Formula; Case; Method; Remark; Result
clean copper (111) surface; "reaction TiI4 → TiI3* + I* at a full inhibitor layer of aniline (bound by aniline → C6H6N* + ½ H2; 5.4 per nm²), slab cell with a surface area of 1.48 nm²"; r2SCAN+rVV10; "not checked against measurements; from a constrained structure, not a true saddle; its electronic state is in doubt"; "transition-state energy (relative to the separated reactants) 3.62 eV; activation barrier (from the adsorbed state) 4.09 eV; shift of the transition-state energy by the inhibitor (inhibited less uninhibited surface, each at its best site) 6.66 eV"
clean cobalt (0001) surface; "reaction CoCp2 → C10H9Co* + H* (by C-H scission; CoCp2 = bis(cyclopentadienyl)cobalt) at a full inhibitor layer of butanethiol (bound by BuSH → C4H9S* + ½ H2; 6.1 per nm²), slab cell with a surface area of 1.47 nm²"; optB88-vdW//r2SCAN+rVV10; "not checked against measurements; a surface atom is drawn up, over an unknown barrier; from a constrained structure, not a true saddle; its electronic state is in doubt"; "transition-state energy (relative to the separated reactants) 5.01 eV; activation barrier (from the adsorbed state) 5.49 eV; shift of the transition-state energy by the inhibitor (inhibited less uninhibited surface, each at its best site) 6.03 eV"
a-HfO₂ (6.7 OH/nm²); reaction O-H* + CoCp(CO)2 → O-Co(CO)2* + CpH (CoCp(CO)2 = dicarbonyl(cyclopentadienyl)cobalt), slab cell with a surface area of 1.19 nm²; HSE06-D3(BJ)//r2SCAN+rVV10; "r2SCAN+rVV10 missed its lab check on barriers; one patch of a glass that a learned potential made; other bonds change too; the saddle may be that of another motion"; "activation barrier (from the adsorbed state) 2.11 eV; transition-state energy (relative to the separated reactants) 1.00 eV"
bare TiN(100); "tricarbonyl(trimethylenemethane)ruthenium adsorbed on a full inhibitor layer of 1,3-dimethylimidazol-2-ylidene (bound by IMe → C5H7N2* + ½ H2; 3.4 per nm²), 1.78 nm² cell"; transition-state theory on rev-vdW-DF2//r2SCAN+rVV10; "not checked against measurements; its electronic state is in doubt; with estimated vibrations"; "Arrhenius activation energy of molecular desorption (250 °C) 0.48 eV; log10 of the rate constant of molecular desorption in s⁻¹ (150 °C) 11.9; log10 of the rate constant of molecular desorption in s⁻¹ (250 °C) 13.0"
a-SiO₂ (4.1 OH/nm²); "reaction Ru(tmm)(CO)3 → Ru(tmm)(CO)2* + CO (Ru(tmm)(CO)3 = tricarbonyl(trimethylenemethane)ruthenium) at a full inhibitor layer of phenol (bound by phenol + OH* → C6H5O* + H2O; 4.1 per nm²), less one molecule per cell,, 1.45 nm² surface unit cell, gas-phase pressure of 10 Pa"; transition-state theory on rev-vdW-DF2//r2SCAN+rVV10; "not checked against measurements; a product has no bond to the surface, and might desorb; from a constrained structure, not a true saddle; one patch of a glass that a learned potential made; the constraint may raise the top; the slab has a lower form; with estimated vibrations"; "log10 of the net rate per site in s⁻¹, ignoring competing reactions (150 °C) -30.8; log10 of the net rate per site in s⁻¹, ignoring competing reactions (250 °C) -25.2; log10 of the net rate per site in s⁻¹, ignoring competing reactions (350 °C) -21.4"
bare W(110); "reaction MoF6 → MoF5* + F* at a full inhibitor layer of ethanol (bound by EtOH → C2H5O* + ½ H2; 6.7 per nm²), 1.48 nm² cell, gas at 10 Pa"; transition-state theory on rev-vdW-DF2//r2SCAN+rVV10; "not checked against measurements; from a constrained structure, not a true saddle; the adsorbed precursor is ionized, so this holds only at about one per cell; the rate leaves out the wait in a deeper state, so may be far too fast; the top may be a constrained point on the way into the layer; with estimated vibrations"; "Arrhenius activation energy of the reaction from the adsorbed state (400 °C) 1.05 eV; log10 of the rate constant of the reaction from the adsorbed state in s⁻¹ (400 °C) 4.5"
clean ruthenium (0001) surface; "tricarbonyl(trimethylenemethane)ruthenium adsorbed on a full inhibitor layer of 1-hexene (bound by BuCHCH2 → C6H11* + ½ H2; 4.4 per nm²), less one molecule per cell,, slab cell with a surface area of 1.57 nm²"; optB88-vdW//r2SCAN+rVV10; "not checked against measurements; it binds more strongly between the inhibitors"; molecular adsorption energy (negative if bound) -1.01 eV
bare NiAl(110); "reaction Hf(NMe2)4 → Hf(NMe2)3* + NMe2* (Hf(NMe2)4 = tetrakis(dimethylamido)hafnium) at a full inhibitor layer of butanethiol (bound by BuSH → C4H9S* + ½ H2; 6.5 per nm²), less one molecule per cell,, 0.92 nm² cell"; rev-vdW-DF2//r2SCAN+rVV10; "not checked against measurements; a lower path may exist; a surface atom is drawn up, over an unknown barrier; an inhibitor lifts off the surface, over an unknown barrier; an unconfirmed saddle; includes a rearrangement of the surface; the inhibitors move aside, over an unknown barrier; the reference layer relaxed to a lower form"; "transition-state energy (relative to the separated reactants) 1.85 eV; activation barrier (from the adsorbed state) 2.59 eV; shift of the transition-state energy by the inhibitor (inhibited less uninhibited surface, each at its best site) 3.26 eV"